DFT results

Task: estimate the r²SCAN+D3(BJ) result for SiS2 (Ibam) (external pressure of 6 GPa).
Answer: lowest optical phonon at the zone centre (negative if imaginary) 145.1 cm⁻¹

Task: estimate the SCAN result for Al3PtRu2 (Cmmm) (external pressure of 1.5 GPa).
Answer: volume 13 Å³ per atom

Task: estimate the MEAM (force field) result for Ni2CoFe (P4/mmm) (biaxially strained by +2% in the (001) plane).
Answer: lowest optical phonon at the zone centre (negative if imaginary) 181.7 cm⁻¹

Q: What does r2SCAN give for Cu2STe (P-4m2) (+2.4% biaxial (100) strain at constant perpendicular cell length)?
A: The phonon-limited resistivity at 300 K is 24 μΩ cm.